compound; symmetry; case; functional; remark; result
InGaZnO4; P2/m; Hf on In's site next to Li on Zn's site, Ga and Zn ordered in rows, charge +1, spin 1/2, on the In site with 6 O at a mean 2.19 Å, about C1 symmetry, nucleus: Ga with 5 O at 1.86 to 2.11 Å, 1.97 Å from the atom with the most spin, the higher in isotropic coupling's size of 2 such; PBEsol on HSE06 geometries; -; "quadrupole coupling eQVzz/h of ⁶⁹Ga 14.9 MHz; net spin on the atom (in its Voronoi cell) -0.006 electrons"
non-crystalline In–Ga–Zn oxide with [In]:[Ga]:[Zn] = 1:1:2; -; "O atom (bonded to 2 Ga and 1 Zn; 2.82 Å from the defect) at an O vacancy holding one H (charge +1; as H on metal; the missing O was bonded to 2 Ga and 1 Zn; nearest metals Ga at 1.8 Å, Zn at 2.2 Å, Ga at 2.9 Å, Zn at 3.1 Å and Zn at 3.2 Å)"; LAK on r2SCAN geometries; "such values missed their lab check; a learned potential made the glass; includes a lasting rearrangement of the glass"; quadrupole coupling C_Q of ¹⁷O 5.18 MHz
Si0.5Ge0.5(100), with OH on each dimer's Si and H on its Ge, on alternate sides of the row; -; "Al atom (in C4H10Al; bonded to 2 C, and to O of the surface) of reacted AlEt3 (split into C4H11AlO (with OH from the slab, with no bond to the surface) and C2H5 (on Si)), coverage 0.82 per nm²"; r2SCAN+rVV10; "one random arrangement of the alloy; other products may be lower"; "bond length Al-C 1.95 Å; bond length Al-O (to the surface) 1.73 Å; height above the adsorbate-free surface's top heavy atom 2.2 Å"
clean (10-10) surface of GaN; -; "Cl atom (in Cl3Si; bonded to Si; one of 2 alike) of reacted SiCl4 (split into Cl3Si (on Ga and N) and Cl (on Ga)), coverage 1.01 per nm²"; PBEsol ΔSCF on r2SCAN+rVV10 geometries; "its lab check passed, but had no case like this; other products may be lower"; core-level Cl 2p3/2 binding energy (from the vacuum level of the adsorbate-free surface, calibrated to one measured line) 204.96 eV
monoclinic ZrO2; P21/c; Ga on Zr's site next to Nb on Zr's site, charge +1, spin 1/2, about C1 symmetry, nucleus: Zr with 7 O at 2.04 to 2.27 Å, 2.27 Å from the atom with the most spin; HSE06; "a lower, rearranged state exists; the isotropic part is numerically unsure by about 3 MHz; the isotropic part lacks core polarization"; "principal ⁹¹Zr hyperfine value (smallest in size) 8.55 MHz; principal ⁹¹Zr hyperfine value (middle in size) 9.26 MHz; principal ⁹¹Zr hyperfine value (largest in size) 10.8 MHz"
ZnEt2 adsorbed on bare WC(0001), ending in W; -; coverage 1.14 per nm², reacted: split into ZnC2H5 (on W) and C2H5 (on W), 1 Zn-C bond opened; vdW-DF2; "the same calculation in r2SCAN+rVV10 missed its lab check; other products may be lower"; reactive adsorption energy from the gas (negative if exothermic) -1.79 eV
sapphire (Al2O3); -; (H_i–Zn_Al) defect complex, charge -1, spin 1/2, about C3 symmetry, nucleus: Al with 6 O at 1.88 to 1.97 Å and 1 H at 1.95 Å, 1.95 Å from the atom with the most spin; DD-PBE0 on HSE06 geometries; "this charge is never the stable one; the isotropic part lacks core polarization"; "isotropic ²⁷Al hyperfine coupling a -27.0 MHz; axial ²⁷Al hyperfine coupling b (A∥ = a + 2b) 2.49 MHz"
non-crystalline In–Ga–Zn oxide with [In]:[Ga]:[Zn] = 3:1:2; -; "O atom (bonded to 1 In and 2 Zn; 3.57 Å from the defect) at an O vacancy with one H 2.8 Å away (charge -1; as H on metal; the missing O was bonded to 1 In, 1 Ga and 2 Zn; the metals nearest to the vacant site are Ga at 1.5 Å, In at 1.8 Å, Zn at 2.7 Å, Zn at 2.9 Å and Zn at 3.0 Å)"; LAK on r2SCAN geometries; "such values missed their lab check; a learned potential made the glass; it may ionize in a larger cell; metals trap two of the electrons, and in HSE06 such forms are almost never as stable as charge +1"; quadrupole coupling C_Q of ¹⁷O 3.70 MHz
β-Si3N4; -; C_i center, charge -2, no free-carrier scattering, 1e20 defects/cm³; HSE06 (partly with r2SCAN force constants) + T-matrix and Boltzmann transport; "the same calculation in r2SCAN missed its lab check on dopants that give free carriers; the defect's scattering is probably a little low; this method makes the pure crystal's conductivity far too high"; "mean phonon-defect scattering rate (2 THz) 1.8 ns⁻¹; mean phonon-defect scattering rate (3 THz) 22 ns⁻¹; mean phonon-defect scattering rate (4 THz) 44 ns⁻¹; mean phonon-defect scattering rate (6 THz) 120 ns⁻¹; mean phonon-defect scattering rate (8 THz) 140 ns⁻¹; mean phonon-defect scattering rate (12 THz) 140 ns⁻¹"
the aqueous cleavage of the Sc-N bond of Sc(OH)F(H2O)-NHSc(OH)2(H2O) (a cluster model of ScN) by H3PO4; -; 3 further explicit waters, etchant at 1 mol/L, a path on which the metal first binds the new group; ωB97M-V/SMD//B3LYP-D4; "this method missed its lab check; the metal has fewer neighbors than in many solids, so may react far more easily than its film; the metal may hold too few waters; ωB97M-V's barriers on metals are below measured ones; forms with a further bridge, which can be much lower, were left out"; "gas-phase electronic part of the Gibbs energy barrier at 25 °C 12.4 kJ/mol; continuum solvation part of the Gibbs energy barrier at 25 °C 39.9 kJ/mol; zero-point part of the Gibbs energy barrier at 25 °C 1.1 kJ/mol; thermal enthalpy part of the Gibbs energy barrier at 25 °C -3.2 kJ/mol; entropic (-TΔS) part of the Gibbs energy barrier at 25 °C 4.3 kJ/mol"
W-site Au in amorphous W50Si20N30; -; mean over sites; r2SCAN; a learned potential made the glass; "Bader charge of Au -0.43 e; Bader volume of Au 18.8 Å³; magnetic moment of Au 0 μB; distance from Au to its nearest atom 2.15 Å"
In-Ga-O in the amorphous phase (In:Ga at. ratio 2:1); -; O atom (bonded to 3 Ga at 1.84 to 2.13 Å), defect-free, quenched sample 3; r2SCAN with semicore states; "such values missed their lab check; a learned potential made the glass"; quadrupole coupling C_Q of ¹⁷O 4.98 MHz
WSi2; I4/mmm; Ir_Si center; optB86b-vdW on r2SCAN geometries; "not checked against measurements; may not be converged with the cell's size"; solution energy (against bulk Ir and bulk Si) 2.50 eV
2H polytype of MoS2 (P63/mmc) with titanium replacing 12.5% of the molybdenum (2.3×10²¹ dopant atoms per cm³); -; bulk layered crystal, periodic array of neutral dopants, at the undoped r2SCAN+rVV10 lattice, no spin-orbit coupling; LAK on r2SCAN+rVV10 geometries; the same calculation in HSE06 missed its lab check; "optical effective mass along c (undoped host with as many holes in rigid bands) 1.61 m_e; optical effective mass perpendicular to c (undoped host with as many holes in rigid bands) 0.937 m_e"
gaseous La(NH2)(OEt)2; -; name: amidodiethoxolanthanum; ωB97X-D3(BJ); -; "La-N distance 2.316 Å; La-O distance (center to ligand) 2.193 Å; N-La-O angle 114 degrees; O-La-O angle 121 degrees"
α-cristobalite SiO2(101) with 4.9 F per nm², then modified (O replaced by 2 F: 0.6 per nm²); -; recoil ejection of SiF2 from the surface, kick along the outward normal to the group SiF2 as a whole, which has 2 Si-O bonds to the surface and whose Si lies 1.00 Å below the highest atom, 1.63 nm² cell at 0 K; PBEsol on r2SCAN geometries; not checked against measurements; frozen-atom removal energy (to take neutral SiF2 far away with every atom frozen) 10.47 eV
non-crystalline In–Ga–Zn oxide with [In]:[Ga]:[Zn] = 2:3:1; -; "In atom (bonded to 4 O and 1 H; to 4 O without the defect; 2.40 Å from the defect) at an O vacancy holding one H (charge +1; as H on metal; the missing O was bonded to 3 In; nearest metals In at 2.0 Å, In at 2.1 Å, In at 2.4 Å, Ga at 3.1 Å and Zn at 3.3 Å)"; r2SCAN; "such values missed their lab check, which had only other elements; a learned potential made the glass"; "quadrupole coupling C_Q of ¹¹⁵In 412 MHz; field-gradient asymmetry η 0.36"
OsO4 + BCl3 → OsO3(BCl2O)Cl (addition, gas phase); -; -; PBE0-D3(BJ)//ωB97X-D3(BJ); not checked against measurements; reaction enthalpy at 298 K 25.4 kJ/mol
aminated monoclinic HfO2(001) with 3.8 bridging NH2 and 3.8 bridging OH per nm²; -; "band of the Hf-Cl stretch of Cl bonded to Hf (the higher in wavenumber of 2 such; one mode per cell) at the reacting site after the step N-H* + HfCl4 → N-HfCl3* + HCl, 1.1 nm² cell"; PBEsol; the product may have lower forms; mean length of the stretching bonds 2.340 Å
Ga-Zn-O in the amorphous phase (Ga:Zn at. ratio 1:2); -; "O atom (bonded to 1 Ga and 2 Zn; 3.46 Å from the defect) at an O vacancy (charge 0; the missing O was bonded to 4 Zn; nearest metals Zn at 1.5 Å, Zn at 1.6 Å, Zn at 1.9 Å, Zn at 2.2 Å and Zn at 3.1 Å)"; r2SCAN; "not checked against measurements; a learned potential made the glass; with the core hole its sign may differ"; "initial-state O 1s binding-energy shift (relative to its element's mean in the defect-free film) 0.35 eV; initial-state O 1s binding-energy shift (relative to the same atom without the defect) 0.14 eV"
CH3NCH2(ads) on Mo3Si(110) with Si termination and a precoverage of 11.8 Si/nm²; -; 1.35 nm² cell; r2SCAN+rVV10//rev-vdW-DF2; the same calculation in rev-vdW-DF2 missed its lab check on clean surfaces; "adsorption energy (negative if bound) -2.21 eV; change in adsorption energy from the clean surface (positive if weaker) -0.47 eV"
non-crystalline In–Ga–Zn oxide with [In]:[Ga]:[Zn] = 1:3:6; -; "Zn atom (neighbours O at 1.90, 2.02 and 2.27 Å; H at 1.62 Å; nearest metal Ga at 2.82 Å; 1.62 Å from the defect) at an O vacancy with one H 2.4 Å away (charge 0; as H on metal; the missing O was bonded to 1 Ga and 2 Zn; the metals nearest to the vacant site are Zn at 1.6 Å, Ga at 1.8 Å, Ga at 2.7 Å, Zn at 2.9 Å and Zn at 3.4 Å)"; LAK on r2SCAN geometries; "not checked against measurements; a learned potential made the glass; the isotropic part lacks core polarization; this form is never the stable one in HSE06"; "isotropic ⁶⁷Zn hyperfine coupling 18.1 MHz; principal ⁶⁷Zn hyperfine value (smallest in size) 16.9 MHz; principal ⁶⁷Zn hyperfine value (middle in size) 17.4 MHz; principal ⁶⁷Zn hyperfine value (largest in size) 19.9 MHz"
clean Al(111); -; ordered monolayer of the carboxylic acid C13H26O2 (R-COOH → RCOO* + ½ H2, R = dodecyl); r2SCAN+rVV10 on rev-vdW-DF2 geometries; this kind of calculation missed its lab check; packing density with the lowest energy per molecule (out of 3.63, 4.15 and 4.84) 4.84 molecules/nm²
A-type La2O3; -; (Sr_La–F_O) defect complex, charge +1, spin 1/2, on the O site with 6 La at a mean 2.73 Å, about C1 symmetry, nucleus: La with 7 O at 2.31 to 2.81 Å, 2.81 Å from the atom with the most spin; DD-PBE0 on HSE06 geometries; a lower, rearranged state exists; net spin on the atom (in its Voronoi cell) -0.001 electrons